According to transition-state theory on rev-vdW-DF2//r2SCAN+rVV10, the etch step *AlCl + HF(g) → *AlCl-F + H (on 1 O) (HF splitting its H-F bond) on alpha-Al$_{2}$O$_{3}$ (0001) after chlorination, with 5.1 singly coordinated Cl and 5.1 bridging OH per nm² (1.37 nm² cell) (remark: not checked against measurements; the saddle may be that of another motion) has a log10 of the rate of crossing the barrier in s⁻¹ (from the gas at 1 Torr, per free site, 25 °C) of 4.6, a log10 of the rate of crossing the barrier in s⁻¹ (from the gas at 1 Torr, per free site, 250 °C) of 3.6, a log10 of the rate of crossing the barrier in s⁻¹ (from the gas at 1 Torr, per free site, 600 °C) of 3.1, a log10 of the rate constant of crossing the barrier in s⁻¹ (from the adsorbed state, 25 °C) of 7.7, a log10 of the rate constant of crossing the barrier in s⁻¹ (from the adsorbed state, 250 °C) of 9.8 and a log10 of the rate constant of crossing the barrier in s⁻¹ (from the adsorbed state, 600 °C) of 10.8. At the transition-state theory on HSE06-D3(BJ)//r2SCAN+rVV10 level, the etch step CF4(g) → CF3 (on 1 C) + F (on 1 C) (CF4 breaking its C-F bond) on bare C(100) (2×1) diamond surface with symmetric, unbuckled dimers (1.01 nm² cell) (remark: not checked against measurements; r2SCAN+rVV10's magnetism here may be an artefact) shows a log10 of the rate of crossing the barrier in s⁻¹ (from the gas at 1 Torr, per free site, 25 °C) of -33.8, a log10 of the rate of crossing the barrier in s⁻¹ (from the gas at 1 Torr, per free site, 250 °C) of -17.8, a log10 of the rate of crossing the barrier in s⁻¹ (from the gas at 1 Torr, per free site, 600 °C) of -9.1 and a log10 of the rate constant of crossing the barrier in s⁻¹ (from the adsorbed state, 25 °C) of -25.3. According to transition-state theory on HSE06-D3(BJ)//r2SCAN+rVV10, the etch step SF6(g) → F (on 2 Zr) + SF5 (on 1 O and 1 Zr) (SF6 breaking its S-F bond) on bare monoclinic ZrO2(001) (1.07 nm² cell) (remark: not checked against measurements; a lower path may exist; the surface is metastable, as it has a lower form) has a log10 of the rate of crossing the barrier in s⁻¹ (from the gas at 1 Torr, per free site, 25 °C) of -16.9, a log10 of the rate of crossing the barrier in s⁻¹ (from the gas at 1 Torr, per free site, 250 °C) of -8.1, a log10 of the rate of crossing the barrier in s⁻¹ (from the gas at 1 Torr, per free site, 600 °C) of -3.1, a log10 of the rate constant of crossing the barrier in s⁻¹ (from the adsorbed state, 25 °C) of -11.4, a log10 of the rate constant of crossing the barrier in s⁻¹ (from the adsorbed state, 250 °C) of -0.5 and a log10 of the rate constant of crossing the barrier in s⁻¹ (from the adsorbed state, 600 °C) of 5.3. At the transition-state theory on ωB97M-V//r2SCAN+rVV10 level, the reaction OH* + H2O2 → OOH* + H2O (surface group's replacement) on (010)-oriented β-Ga$_{2}$O$_{3}$ with a hydroxylated surface, 5.8 terminal and 5.8 bridge-bonded OH per nm² (1.37 nm² cell) (remark: not checked against measurements; the products lie above the transition state) shows a log10 of the rate of crossing the barrier in s⁻¹ (from the gas at 1 Torr, per free site, 400 °C) of 4.5, a log10 of the rate constant of crossing the barrier in s⁻¹ (from the adsorbed state, 100 °C) of 7.0, a log10 of the rate constant of crossing the barrier in s⁻¹ (from the adsorbed state, 200 °C) of 8.1, a log10 of the rate constant of crossing the barrier in s⁻¹ (from the adsorbed state, 300 °C) of 8.9 and a log10 of the rate constant of crossing the barrier in s⁻¹ (from the adsorbed state, 400 °C) of 9.4. At the transition-state theory on RPBE//r2SCAN+rVV10 level, the etch step (*O)2(*SiCl)SiCl + Cl(g) → (*O)2SiCl2 + *SiCl• (Cl• breaking the Si-Si dimer bond; O inserted in two of its back bonds) on Si(100)-(2×1), with one Cl on each dimer atom (1.18 nm² cell) (remark: r2SCAN+rVV10 missed its lab check on barriers; a lower path may exist; semilocal DFT tends to lower or remove radicals' barriers; without the halogen atom's spin-orbit coupling) shows a log10 of the rate of crossing the barrier in s⁻¹ (from the gas at 1 Torr, per free site, 25 °C) of -3.7, a log10 of the rate of crossing the barrier in s⁻¹ (from the gas at 1 Torr, per free site, 250 °C) of -0.3 and a log10 of the rate of crossing the barrier in s⁻¹ (from the gas at 1 Torr, per free site, 600 °C) of 1.6. At the transition-state theory on HSE06-D3(BJ)//r2SCAN+rVV10 with a ωB97M-V cluster correction level, the etch step (*NH)SiF3 + H2O(g) → *NH2 + SiF3(OH)(g) (H2O breaking the last Si-N back bond) on α-cristobalite SiO2(101) with 4.9 single silanols per nm² (1.63 nm² cell) (remark: r2SCAN+rVV10 missed its lab check on barriers; the reference surface relaxed to a lower form) shows a log10 of the rate of crossing the barrier in s⁻¹ (from the gas at 1 Torr, per free site, 25 °C) of -11.8, a log10 of the rate of crossing the barrier in s⁻¹ (from the gas at 1 Torr, per free site, 250 °C) of -6.1 and a log10 of the rate of crossing the barrier in s⁻¹ (from the gas at 1 Torr, per free site, 600 °C) of -2.9. At the transition-state theory on rev-vdW-DF2//r2SCAN+rVV10 level, the reaction NH2* + H2S → SH* + NH3 (surface group's replacement) on amorphous Si2N2O with 1.7 NH2, 3.4 OH and 3.4 NH per nm² (1.18 nm² cell) (remark: not checked against measurements; a higher saddle may lie on the way; its edge-sharing tetrahedra may be unusually reactive; one patch of a glass that a learned potential made) shows a log10 of the rate of crossing the barrier in s⁻¹ (from the gas at 1 Torr, per free site, 100 °C) of -1.4, a log10 of the rate of crossing the barrier in s⁻¹ (from the gas at 1 Torr, per free site, 200 °C) of -0.8, a log10 of the rate of crossing the barrier in s⁻¹ (from the gas at 1 Torr, per free site, 300 °C) of -0.4, a log10 of the rate of crossing the barrier in s⁻¹ (from the gas at 1 Torr, per free site, 400 °C) of -0.1, a log10 of the rate constant of crossing the barrier in s⁻¹ (from the adsorbed state, 100 °C) of 3.7 and a log10 of the rate constant of crossing the barrier in s⁻¹ (from the adsorbed state, 200 °C) of 5.3. According to transition-state theory on ωB97M-V//r2SCAN+rVV10 with a CCSD(T) cluster correction, the reaction GeH4(g) + H* → GeH3* + H2(g) (exchange with a surface group; the molecule's Ge atom gives one of its own H atoms to the leaving group, and takes the surface's) at a surface Ge atom on H-terminated Ge(111) (1.25 nm² cell) (remark: not checked against measurements) has a log10 of the rate of crossing the barrier in s⁻¹ (from the gas at 1 Torr, per free site, 300 °C) of -12.9, a log10 of the rate of crossing the barrier in s⁻¹ (from the gas at 1 Torr, per free site, 400 °C) of -10.2 and a log10 of the rate of crossing the barrier in s⁻¹ (from the gas at 1 Torr, per free site, 500 °C) of -8.1.